DFT results

HSE06 on r2SCAN geometries predicts that an O atom (bonded to 1 In, 1 Ga and 1 Zn; 2.18 Å from the defect) at an O vacancy holding two H (charge +2; as one H on metal and a hydroxyl; the missing O was bonded to 1 In and 2 Ga; nearest metals Ga at 1.9 Å, Ga at 2.1 Å, In at 2.3 Å, Zn at 2.9 Å and Zn at 3.1 Å) in amorphous InGaZnO4 (a-InGaZnO4) (remark: such values missed their lab check; a learned potential made the glass; includes a lasting rearrangement of the glass) has a ¹⁷O C_Q of 3.70 MHz.